## HfSiO4 with an amorphous structure, reaction Hf-O + H2S → Hf-SH + H-O of one molecule with one Hf-O bond, reacted state of a reactive Hf–O bond of 1.97 Å, one chosen for a low product, attacked Hf bound to 6 O, leaving O bound to 2 Hf, angle 107° to the bond
r2SCAN+rVV10 results
remark: a learned potential made the glass; other bonds change too; the attacked bond doesn't fully break
Hf–O distance (attacked atom to leaving atom): 2.12 Å
distance from the molecule-derived S to the attacked Hf site: 2.95 Å
separation of the migrating hydrogen from the molecule-derived sulfur: 4.07 Å
leaving O–transferred H separation: 0.97 Å